Simulation summary

formula & space group & system & theory & remark & result & expt. \\
\hline
spinel MgRh$_2$O$_4$ & Fd$\bar{3}$m & - & PBEsol & doubtful & m$_h$* (harmonic average over directions) 2.839 m_0 & - \\
spinel Mg$_2$GeO$_4$ & - & +2.25% (001) biaxial strain & r2SCAN & doubtful & m$_h$* (harmonic average over directions) 0.959 m_0 & - \\
GaAl$_2$As$_3$ & I$\bar{4}$m2 & - & RPBE & - & m$_h$* (harmonic average over directions) 0.193 m_0 & - \\
GeSiC2 & P-6m2 & -3% uniaxial strain along [1-100] & PBE+D3 & doubtful & m$_h$* (harmonic average over directions) 1.518 m_0 & - \\
rock-salt CaO & - & uniaxial strain ∥ [111]: +1.6%, transverse dimensions constant & PBEsol & - & m$_h$* (harmonic average over directions) 0.826 m_0; strain energy 2.097 meV atom⁻¹; uniaxial stress (tension positive) 3.449 GPa & - \\
rock-salt CsH & Fm$\bar{3}$m & - & PBE+D4 & - & m$_h$* (harmonic average over directions) 0.668 m_0 & - \\
MgZnO2 & P-4m2 & -0.8% biaxial strain in the (100) plane & PW91 & - & m$_h$* (harmonic average over directions) 0.800 m_0; strain energy 1.060 meV atom⁻¹; direction-averaged in-plane stress σ$_{ip}$ (positive for tension) -1.760 GPa & - \\
CdMgSSe & R3m & - & PW91 & - & m$_h$* (harmonic average over directions) 0.409 m_0 & - \\
tetragonal PbTiO$_3$ & - & under 15 GPa pressure & GLLB-SC & - & m$_h$* (harmonic average over directions) 0.508 m_0 & - \\
rutile SnO2 & P42/mnm & at 8 GPa & revPBE+D3 & - & m$_h$* (harmonic average over directions) 1.475 m_0 & - \\
rock-salt BaS & Fm$\bar{3}$m & +0.75% (111) biaxial strain & PBEsol & - & m$_h$* (harmonic average over directions) 0.548 m_0; arithmetic mean of the Voigt and Reuss shear moduli 25.71 GPa; E$_{Hill}$ 64.79 GPa; strain energy 0.725 meV atom⁻¹; direction-averaged in-plane stress σ$_{ip}$ (positive for tension) 0.531 GPa & - \\
cubic ZnS & - & uniaxial strain ∥ [001]: -1.5% & LDA & - & m$_h$* (harmonic average over directions) 0.390 m_0; strain energy 0.876 meV atom⁻¹; uniaxial stress (tension positive) -0.914 GPa & unstrained ZnS (zincblende, F-43m): hole mass = 0.59 m_e (300 K) \\
sphalerite-type CdSe & - & +0.8% (111) biaxial strain & rSCAN & - & m$_h$* (harmonic average over directions) 0.240 m_0 & unstrained CdSe (P63mc): hole mass = 0.6 m_e \\
ZrSiC$_2$ & R3m & - & r2SCAN & - & m$_h$* (harmonic average over directions) 0.815 m_0 & - \\
NaN3 & R-3m & - & r2SCAN & - & m$_h$* (harmonic average over directions) 2.132 m_0 & - \\
KLi$_3$Br$_4$ & Pm$\bar{3}$m & - & PBEsol & - & m$_h$* (harmonic average over directions) 0.920 m_0; arithmetic mean of the Voigt and Reuss shear moduli 13.10 GPa; E$_{Hill}$ 33.01 GPa; highest Γ-point phonon frequency of the simulation cell 236.6 cm⁻¹; isotropic Poisson ratio (VRH) 0.260; polycrystalline longitudinal sound velocity 3.574 km/s & - \\